ZrTeSeS (100) [P2₁/m, No. 11], Se-terminated, with S beneath; r2SCAN+rVV10; outward relaxation of surface Se atoms relative to the slab center 0.15 angstrom
BaAl₄S₇ [Pmn2₁, No. 31], aluminum antisite on the sulfur site (Al_S), at (0.25, 0.17, 0.03) on the 4b Wyckoff position; HSE (remark: further charges may be stable); ε(3+/+) − Ev 1.50 eV; Ec − ε(3+/+) 2.65 eV; ε(+/-) − Ev 2.45 eV; Ec − ε(+/-) 1.70 eV; ε(-/3-) − Ev 3.53 eV; Ec − ε(-/3-) 0.62 eV
MgH₂Se₂O₈ (011) [P2₁/c, No. 14], terminated by O (out of HO), with half a plane of O, Se, H, H (out of HO) and 2 O beneath, from the bulk band edges; r²SCAN; E_vac − E_CBM 4.6 eV
La₉AlSn₂ (100) [P4/mmm, No. 123], terminated by 6 La, with La₃AlSn₂ beneath and, on the other side, La₃AlSn₂-terminated, with 6 La beneath; r²SCAN; avg. surface energy γs 0.79 J/m^2; mean tensile surface stress τ (in-plane average) 1.3 N/m
BaPdSb (101̄1) [P6̄m2, No. 187], Pd-terminated, with Ba beneath and, on the other side, Sb-terminated, with Ba beneath; r2SCAN+rVV10; avg. surface energy γs 0.80 J/m^2; mean tensile surface stress τ (in-plane average) 0.4 N/m
C18H4CuF10N2O4 [P-1]; r2SCAN+rVV10; exfoliation energy 10.3 meV/Å^2; exfoliation energy 8 meV per atom; single-layer ionisation potential 6.58 eV; monolayer electron affinity 4.80 eV
Ca₆CuN [C2/m, No. 12]; r2SCAN+rVV10; ΔHf -0.3 eV atom⁻¹
RuRh₄Al₅ (001) [P4/mmm, No. 123], Rh-terminated, with Al beneath; r²SCAN; WF 4.2 eV
Ti₈CN₇ [Fm3̄m, No. 225], single cobalt impurity atom; r²SCAN (remark: it replaces Ti; with a chemical potential of -2.24 eV for the replaced atom); solution energy relative to the elemental solute 1.57 eV
CaGa2O4 [Pna21], self-trapped hole; r²SCAN; stabilisation energy of the self-trapped state 1.08 eV; height of the level above the top of the valence band 2.81 eV; lattice distortion energy 1.73 eV
AgAl3As2Se2 [P-4m2], C on As's site; DD-RSH-CAM; ε(0/-) − Ev 0.14 eV; Ec − ε(0/-) 2.30 eV
Ca₂VO₄Cl [Pbcm, No. 57], vanadium vacancy (Vac_V); DD-RSH-CAM (remark: further charges may be stable); ε(2+/+) − Ev 1.71 eV; Ec − ε(2+/+) 5.09 eV; ε(+/0) − Ev 3.09 eV; Ec − ε(+/0) 3.71 eV; ε(0/-) − Ev 4.25 eV; Ec − ε(0/-) 2.55 eV
wurtzite-stannite Cu₂CdSiS₄, nickel at the copper position (Ni_Cu); r2SCAN with HSE06 band edges; number of unpaired electrons in the +1 charge state 2; number of unpaired electrons in the 0 charge state 1; number of unpaired electrons in the -1 charge state 0.00
tetragonal MnFeAs (110), Fe-terminated, with MnAs beneath and, on the other side, MnAs-terminated, with Fe beneath; r²SCAN; avg. surface energy γs 1.17 J/m^2; mean tensile surface stress τ (in-plane average) 1.2 N/m
AgMg₂InS₄ [I4̄2m, No. 121], sulfur vacancy (V_S), growth conditions most conducive to defect formation; r2SCAN with HSE06 band edges (remark: further charges may be stable); defect formation energy with EF halfway between the VBM and CBM 2.37 eV
WO(P₂O₇) [C2/m, No. 12], chlorine at the oxygen position (Cl_O), on the 4i (0.01, 0, 0.76) site; r2SCAN+rVV10 with HSE06 band edges (remark: further charges may be stable); number of unpaired electrons in the +1 charge state 0.00; number of unpaired electrons in the 0 charge state 1